Calculated properties

ScRuBi2O6 [P4/mmm], at a pressure of 8 GPa by PBE+U → theoretical band gap 0.00 eV
Zn2SSe [R3m], +2.4% [0001] uniaxial strain by DFT-PBEsol → theoretical smallest direct gap 1.280 eV